Computed values

MgBeZnTe$_{3}$ (space group P3m1), (11$\bar{2}$0) face, 8.5 Å thick film | DFT-PBEsol | E$_{vac}$ − E$_{VBM}$ 5.5 eV
CsZnAs (space group C2/m), (010) surface, 8.3 Å film | DFT-r2SCAN | E$_{vac}$ − E$_{VBM}$ 2.5 eV
BaCa4Te5 (space group C2/m), (100) surface, 13.1 Å film | DFT-HSE06 | E$_{vac}$ − E$_{VBM}$ 5.4 eV
MgCdHgS$_{3}$, thin (010)-oriented layer, film thickness ca. 8 Å, Miller indices {100} in the underlying tetragonal lattice, Se substitution at the outermost S positions | DFT-HSE06 | E$_{vac}$ − E$_{VBM}$ 6.1 eV
Cd$_{2}$SeTe (space group Pmc2$_{1}$), (010) face, 7.7 Å thick film | DFT-r2SCAN | E$_{vac}$ − E$_{VBM}$ 5.5 eV
Bi$_{2}$Sb$_{2}$Se$_{3}$Te$_{3}$, isolated sheet | optB86b-vdW | E$_{vac}$ − E$_{VBM}$ 5.5 eV
AgCl (space group P4$_{2}$/mnm), (110) face, 22.5 Å thick film | HISS (remark: doubtful: the cells may differ in a second way, such as a distortion that only some of them made, so their differences needn't come from the stated change) | E$_{vac}$ − E$_{VBM}$ 7.4 eV [experimental value: AgCl (Fm-3m): ionisation energy = 7.55 eV (UPS)]
RbCuO$_{2}$ (space group Cmcm), (100) face, 4.9 Å thick film | DFT (LDA) | E$_{vac}$ − E$_{VBM}$ 3.3 eV
SiTe (space group Cmc2$_{1}$), isolated sheet, thickness of 2 layers | r2SCAN+D3(BJ) | E$_{vac}$ − E$_{VBM}$ 4.7 eV
MgZn$_{5}$O$_{6}$ (space group C2/m), (100) face, 12.8 Å thick film | HISS | E$_{vac}$ − E$_{VBM}$ 6.3 eV
SmSeO$_{3}$Cl (space group Pnma), (010) face, 7.1 Å thick film | DFT-PBEsol | E$_{vac}$ − E$_{VBM}$ 6.5 eV
NaMg$_{2}$AlSe$_{4}$ (space group I$\bar{4}$2m), (100) face, 15.7 Å thick film | DFT-PBEsol | E$_{vac}$ − E$_{VBM}$ 5.8 eV
In$_{3}$GaAsSb$_{3}$ (space group R3m), (11$\bar{2}$0) face, 6.7 Å thick film | DFT-r2SCAN | E$_{vac}$ − E$_{VBM}$ 4.9 eV
Pb$_{3}$S$_{2}$Br$_{2}$, thin (001)-oriented layer, thickness ≈ 8 Å, indices referred to the ordered cell, Cl substituted for the outermost Br | DFT-HSE06 | E$_{vac}$ − E$_{VBM}$ 5.9 eV
CaZrV2O8 (space group I-4m2), (100) surface, 7.0 Å film | SG4 | E$_{vac}$ − E$_{VBM}$ 7.3 eV
Mg$_{2}$Sc$_{2}$MnS$_{6}$, thin (110)-oriented layer, thickness ≈ 10 Å, indices referred to the ordered cell, Se substituted for the outermost S | DFT-r2SCAN | E$_{vac}$ − E$_{VBM}$ 5.4 eV
Na$_{4}$AgCl$_{5}$ (space group R$\bar{3}$m), (11$\bar{2}$0) face, 7.9 Å thick film | DFT-r2SCAN | E$_{vac}$ − E$_{VBM}$ 5.6 eV
YScInN$_{3}$ (space group Pmmn), (010) face, 11.8 Å thick film | DFT (LDA) | E$_{vac}$ − E$_{VBM}$ 4.2 eV
SrPO$_{3}$F (space group P2$_{1}$/c), (001) face, 3.4 Å thick film | DFT-r2SCAN | E$_{vac}$ − E$_{VBM}$ 6.9 eV
Ga$_{4}$N$_{2}$PAs (space group Cm), (010) face, 7.1 Å thick film | DFT (LDA) | E$_{vac}$ − E$_{VBM}$ 5.3 eV
HfZr$_{2}$S$_{6}$ (space group P$\bar{3}$1m), isolated sheet, thickness of 2 layers | HLE17 | E$_{vac}$ − E$_{VBM}$ 8.1 eV
AlSCl (space group P3m1), isolated sheet, thickness of 2 layers | HSE06+D3 (remark: doubtful) | E$_{vac}$ − E$_{VBM}$ 8.8 eV
CsRbLa$_{2}$O$_{4}$ (space group P$\bar{6}$m2), (11$\bar{2}$0) face, 5.6 Å thick film | DFT-HSE06 | E$_{vac}$ − E$_{VBM}$ 3.0 eV
CsKC2 (space group Pnma), (010) surface, 11.7 Å film | rev-vdW-DF2 | E$_{vac}$ − E$_{VBM}$ 3.5 eV
tetragonal RbLi₂F₃ (space group I4/mmm, tetragonal), (100) surface plane, 9.6 Å film | optPBE-vdW | E$_{vac}$ − E$_{VBM}$ 7.0 eV
K$_{2}$W$_{2}$O$_{7}$ (space group P2$_{1}$/c), (010) face, 20.6 Å thick film | DFT-r2SCAN | E$_{vac}$ − E$_{VBM}$ 5.8 eV
CaIrO3-type MgGeO$_{3}$, (110) face, 10.8 Å thick film | HISS+SOC | E$_{vac}$ − E$_{VBM}$ 8.0 eV
Mg$_{3}$ZnO$_{4}$ (space group Imm2), (100) face, 5.2 Å thick film | vdW-DF-C09 | E$_{vac}$ − E$_{VBM}$ 5.1 eV
BaScAuSe3 (space group P21/m), (010) surface, 8.1 Å film | HISS | E$_{vac}$ − E$_{VBM}$ 5.6 eV
PH4I (space group P4/nmm), sheet, 3 layers | r2SCAN+D4 | E$_{vac}$ − E$_{VBM}$ 6.9 eV
PtTeCl2, neutral Pt vacancy in a sheet, 32-atom cell | WC (remark: doubtful) | E$_{vac}$ − E$_{VBM}$ 6.3 eV
Mg2Al2S2Se3, sheet | DFT-HSE06 | E$_{vac}$ − E$_{VBM}$ 5.3 eV